ωB97X-D3(BJ) gives the pre-reaction complex of the gas-phase protolysis Al(C$_2$H$_5$)(OH)$_2$ + H$_2$O → Al(OH)$_3$ + C$_2$H$_6$ (singlet spin state) an entropy change from the isolated reactants at 298 K and 1 bar of -125.3 J/(mol K) and a q$_{Hirshfeld}$ (first reactant fragment) of -0.26 e.

ωB97X-D3(BJ) gives the entrance-channel complex of the gas-phase PtH$_3$F$_3$ + AlH$_3$ → PtH$_4$F$_2$ + AlH$_2$F exchange reaction (2S+1 = 3) (remark: a species has a lower, rearranged form) an entropy change from the isolated reactants at 298 K and 1 bar of -170.6 J/(mol K).